First-principles data

Crystal	System	Theory	Remark	Result
NH2- and NH-covered beta-phase Si3N4(0001) (6.0 and 6.0 per nm², respectively)	surface N atom (bonded to 3 H and Si; donating an H bond to Cl, donating an H bond to N; level with the adsorbate-free surface's top heavy atom) beside reacted HCl (split into Cl (with no bond to the surface) and H (on N)), coverage 0.67 per nm²	PBEsol ΔSCF on r2SCAN+rVV10 geometries	its lab check passed, but had no case like this; other products may be lower	N 1s binding energy (referenced to the vacuum level of the adsorbate-free surface, calibrated to one measured line) 404.54 eV; EB(N 1s) − EB(substrate N 1s) 3.99 eV
α-cristobalite SiO2(101) with 4.9 single silanols per nm²	N atom (in C10H26HfN3; bonded to 2 C and Hf; one of 2 alike) of the adsorbed product of the step O-Hf(NEt2)3* → O-Hf(NHEt)(NEt2)2* + CH2=CH2 (earlier: Hf(NEt2)4 binds at O-H and loses NEt2 as HNEt2), coverage 0.61 per nm²	PBEsol ΔSCF on r2SCAN+rVV10 geometries	its lab check passed, but had no case like this; the product may have lower forms	N 1s binding energy (referenced to the vacuum level of the adsorbate-free surface, calibrated to one measured line) 402.85 eV